| Compound | System | Functional | Remark | Log10 of the prefactor of desorption of the gaseous product in s⁻¹ (250 °C) | Log10 of the rate constant of desorption of the gaseous product in s⁻¹ (250 °C) |
|---|---|---|---|---|---|
| a-SiO<sub>2</sub> (4.1 OH/nm²) | reaction O-H* + MoCp2H2 → O-MoH(C5H5)2* + H2 (MoCp2H2 = bis(cyclopentadienyl)dihydridomolybdenum) at a full inhibitor layer of bis(dimethylamino)dimethylsilane (bound by SiMe2(NMe2)2 + H* → SiC4H12N* + C2H7N; 2.1 per nm²), less one molecule per cell,, in-plane cell area 1.45 nm², pressure of the gas 10 Pa | transition-state theory on r²SCAN+rVV10 | not checked against measurements; one patch of a glass that a learned potential made; the reference layer relaxed to a lower form; the slab has a lower form; with estimated vibrations | 12.3 | 12.4 |